Computed values

Formula & Symmetry & Method & Shear modulus [GPa] & Young's modulus [GPa] \\
\hline
Hf$_{3}$O$_{8}$Sn & P2, No. 3 & r2SCAN+rVV10 & 80 & 209 \\
Bi$_{2}$Mg$_{2}$Sr & P$\bar{3}$m1, No. 164 & r²SCAN & 26 & 62 \\
AgBaFTe & P4/nmm, No. 129 & r2SCAN+rVV10 & 18 & 49 \\
Nb$_{3}$O$_{8}$V & Cm, No. 8 & r2SCAN+U & 54 & 145 \\
KGdW2O8 & C2/c & r2SCAN+U & 45 & 117 \\
HHf$_{2}$Ir$_{6}$ & Fm$\bar{3}$m, No. 225 & r²SCAN & 179 & 447 \\
ClHf & R$\bar{3}$m, No. 166 & r2SCAN+D4 & 17 & 45 \\
Co$_{6}$Fe$_{3}$Ga$_{2}$Ni & P$\bar{3}$m1, No. 164 & r²SCAN & 100 & 257 \\
GeO$_{9}$V$_{3}$ & Cc, No. 9 & r2SCAN+U & 32 & 80 \\
Sc$_{2}$Se$_{3}$ & Fddd, No. 70 & r²SCAN & 35 & 87 \\
Cu$_{2}$O$_{5}$Y$_{2}$ & Pna2$_{1}$, No. 33 & r2SCAN+U & 54 & 143 \\
Cd$_{2}$MgSe$_{4}$Zn & I$\bar{4}$, No. 82 & r²SCAN & 19 & 50 \\
Be2GeSiP4 & I-4 & r²SCAN & 73 & 175 \\
Eu$_{4}$H$_{9}$ & I4/mmm, No. 139 & r²SCAN & 38 & 90 \\
Chevrel phase ErMo$_{6}$S$_{8}$ & - & r²SCAN & 47 & 122 \\
CSbTi$_{2}$ & P6$_{3}$/mmc, No. 194 & r²SCAN & 54 & 143 \\
durangite (AlAsFNaO$_{4}$) & - & r²SCAN & 65 & 161 \\
lithiophilite (LiMnO$_{4}$P) & - & r2SCAN+U & 46 & 119 \\
GeO$_{5}$Ra$_{3}$ & I4/mcm, No. 140 & r²SCAN & 35 & 90 \\
Zn2MnTa2O8 & C2/c & r²SCAN & 52 & 140 \\
In24OsAs7Te24 & Cm & r2SCAN+rVV10 & 17 & 43 \\
SeY$_{2}$Zn & Cmcm, No. 63 & r²SCAN & 43 & 108 \\
Ga$_{2}$Ni$_{2}$Sr & I4/mmm, No. 139 & r²SCAN & 19 & 51 \\
Zr2TiN2 & Immm & r²SCAN & 80 & 212 \\